(1,3-cyclohexadiene)(methylcyclopentadienyl)iridium adsorbed on Ir(111), with a quarter layer of O in fcc hollows (2×2), coverage 0.98 per nm², intact
functional: vdW-DF2
remark: partly dissociated, with a bond stretched by over 18%; a bond of the surface opens
shortest bond from adsorbed Ir to substrate Ir: 2.69 Å